Calculated properties

Compound & Case & Theory & Remark & Removal energy at the easiest site found, with any ligands taken from the surface [eV] \\
\hline
clean Cu(111) surface after uptake of 18.2 F atoms/nm² & removal of one surface atom as CuF2(g), simulation cell with a 0.66 nm² cross-section parallel to the surface & rev-vdW-DF2//r2SCAN+rVV10 & not checked against measurements; a rebuilt layer, which a real surface needn't reach; an upper bound & 2.62 \\
Ru(0001), with a quarter layer of O in hcp hollows (2×2) & removal of one surface atom as Ru(g), 1.01 nm² cell & r2SCAN+rVV10 & not checked against measurements; an upper bound & 7.67 \\
hydroxylated anatase TiO2(001) (4.7 nm⁻² terminal OH) with 1.6 nm⁻² adsorbed HF & removal of one surface atom as H2O(g), simulation cell with a 1.28 nm² cross-section parallel to the surface & RPBE//r2SCAN+rVV10 & not checked against measurements; a rebuilt layer, which a real surface needn't reach; an upper bound & 0.40 \\
H adsorbed on clean Si(100)-p(2×2) with tilted dimers, 3.4 atoms/nm² & removal of one surface atom as SiH(g), simulation cell with a 1.18 nm² cross-section parallel to the surface & rev-vdW-DF2//r2SCAN+rVV10 & not checked against measurements; an upper bound & 6.41 \\
clean Pd(110) surface after uptake of 1.2 Cl atoms/nm² & removal of one surface atom as Pd(g), simulation cell with a 0.86 nm² cross-section parallel to the surface & RPBE//r2SCAN+rVV10 & not checked against measurements; an upper bound; its electronic state is in doubt; r2SCAN+rVV10's magnetism here may be an artefact & 3.18 \\
rearranged clean β-Ga2O3(010) + 15.3 adsorbed HCl per nm² & removal of one surface atom as GaCl3(g), simulation cell with a 1.37 nm² cross-section parallel to the surface & HSE06//r2SCAN+rVV10 & not checked against measurements; a rebuilt layer, which a real surface needn't reach; an upper bound & 0.74 \\
diamond (100) surface, initially bare with (2×1) symmetric dimers, with 23.7 × 10¹⁴ H atoms/cm² adsorbed & removal of one surface atom as CH2(g), simulation cell with a 1.01 nm² cross-section parallel to the surface & RPBE//r2SCAN+rVV10 & not checked against measurements; a rebuilt layer, which a real surface needn't reach; an upper bound; r2SCAN+rVV10's magnetism here may be an artefact & 3.88 \\
Si0.5Ge0.5(100)-(2×1), with one H on each dimer atom, after adsorbing 2.4 HF per nm² & removal of one surface atom as SiF3(g), simulation cell with a 1.23 nm² cross-section parallel to the surface & rev-vdW-DF2//r2SCAN+rVV10 & not checked against measurements; a rebuilt layer, which a real surface needn't reach; an upper bound; one random arrangement of the alloy & 2.97 \\
initially bare W(110), after adsorbing 7.1 O per nm² & removal of one surface atom as W(g), 0.85 nm² cell & rev-vdW-DF2//r2SCAN+rVV10 & not checked against measurements; an upper bound & 10.02 \\
clean Al(110) surface after uptake of 2.2 I atoms/nm² & removal of one surface atom as Al(g), simulation cell with a 0.90 nm² cross-section parallel to the surface & RPBE//r2SCAN+rVV10 & not checked against measurements; an upper bound & 3.31 \\
otherwise bare (10-10) surface of β-Si3N4 with 13.6 Cl adatoms per nm² & removal of one surface atom as SiCl4(g), simulation cell with a 1.32 nm² cross-section parallel to the surface & HSE06//r2SCAN+rVV10 & not checked against measurements; a rebuilt layer, which a real surface needn't reach; an upper bound & 1.72 \\
HBr-adsorbed a-HfO2 (7.5 HBr/nm², initially bare surface) & removal of one surface atom as HfBr4(g), simulation cell with a 1.20 nm² cross-section parallel to the surface & r2SCAN+rVV10 & not checked against measurements; a rebuilt layer, which a real surface needn't reach; an upper bound; one patch of a glass that a learned potential made & 2.19 \\